Calculated properties

PBEsol run on Co2Mo (#63), pressure: 5 GPa finished: density of states within about 0.2 eV of the Fermi level = 1.087 states/eV per atom
SevenNet-0 (machine-learned potential) run on Ni2Pt7 (#162), +0.8% (11-20) biaxial strain finished: energy relative to the unstrained cell = 1.564 meV/atom, mean in-plane stress, positive in tension = 2.062 GPa